molybdenum boride MoB₃ in R3̄m, no. 166, C dopant on a B site (C_B), 1 out of 24 | DFT-HSE06 | DOS near E_F (about ±0.4 eV): 0.112 states/eV per atom
Hf₃Sc₂YC₅N in P1, no. 1 | DFT-PBEsol | DOS near E_F (about ±0.4 eV): 0.374 states/eV per atom | ΔE_mix vs. C2/m YSc₂Hf₃N₆ and C2/m YSc₂Hf₃C₆: -32.92 meV per atom
MnCo2Sn in Fm-3m, Li substituting for Co, 6.25% Li | DFT-PBEsol | DOS near E_F (about ±0.4 eV): 0.494 states/eV per atom | spin polarisation in the vicinity of the Fermi level: 39.91 % | total magnetization of the cell: 38.21 Bohr magnetons | highest spin magnetic moment among all atomic sites: 3.178 Bohr magnetons
Pt₂GeSi in Pmc2₁, no. 26, neutral missing Pt atom (V_Pt) (site 3 of 4), 32-atom supercell | DFT-r2SCAN | DOS near E_F (about ±0.4 eV): 0.252 states/eV per atom